Simulation summary

formula, symmetry, case, theory, result
Al₃Ag₈, C2/m, -, DFT-PBEsol, lowest optical phonon at the zone centre (negative if imaginary) 49.57 cm⁻¹
Al₂In₂PAs₃, P3m1, "(11-20) facet, 8.2 Å film", DFT-PBEsol, theoretical band gap 1.5 eV
Al₂CuZr, P4/mmm, "Cᵢ⁰, 32-atom cell", DFT (LDA), density of states within about 0.4 eV of the Fermi level 0.361 states/eV per atom
Co₃Ti, P6₃/mmc, "(0001) facet, 10.3 Å film", MEAM (force field), surface energy 2.4 J/m2
FeRu₂TiC, C2/m, -, vdW-DF2, density of states within about 0.4 eV of the Fermi level 0.483 states/eV per atom
Y₃Ca, P-6m2, "Zr_Y (next to 12 Y), 1 in 27", DFT-PBEsol, density of states within about 0.4 eV of the Fermi level 1.611 states/eV per atom
Sc₂S₃ (scandium(III) sulfide), Fddd, "(010) facet, 10.3 Å film", DFT (LDA), electron affinity 4.8 eV
LaGe₃, R-3m, -, SevenNet-l3i5 (machine-learned potential), bulk modulus 58 GPa